First-principles data

Compound  System  Method  Remark  Gibbs energy of the fifth intermediate relative to the separated reactants (adduct, 25 °C) [kJ/mol]  Gibbs energy of the sixth transition state relative to the separated reactants (Si-N breaks, 25 °C) [kJ/mol]  Gibbs energy of the product complex relative to the separated reactants (25 °C) [kJ/mol]
the aqueous cleavage of the Si-N bond of Si(NH2)3-NHSiF3 (a cluster model of silicon nitride) by water (helped by H3PO4)  3 further explicit waters, etchant at 1 mol/L, associative path  r2SCAN-D4/SMD//B3LYP-D4  this method missed its lab check  -18.2  -5.1  -98.3